Simulation summary

Calculations on TiSi2 deposition by thermal ALD on (111)-oriented, silicon-terminated C54 TiSi2 exposed to Ti(N(CH3)2)4 and then SiH3Cl in each cycle (doses: 10 Pa for 2 s then 100 Pa for 10 s, with 5 s purges) with a mean-field microkinetic model on RPBE//rev-vdW-DF2 (worse than guessing on published processes) (remark: this model missed its lab check; growth from the precursor alone may be false; the model has no sink for the precursor's carbon, so any that stays limits growth; saturation is unsure, as dense layers rebuild the surface; no growth of TiSi2; that may be false, as this functional puts deposition too far uphill) yield a net Si gain per ALD cycle at a substrate temperature of 400 °C of 0.00 atoms/nm² and a net Ti gain per ALD cycle at a substrate temperature of 400 °C of 0.00 atoms/nm².